Computed values

1. Li<sub>2</sub>CN<sub>2</sub> (lithium cyanamide) (I4/mmm, #139): r2SCAN meta-GGA formation enthalpy -0.77 eV atom⁻¹
2. lithium magnesium nickel oxide (Li<sub>2</sub>Mg<sub>5</sub>Ni<sub>3</sub>O<sub>10</sub>) (P-1, #2): HSE06 hybrid DFT formation enthalpy -2.13 eV atom⁻¹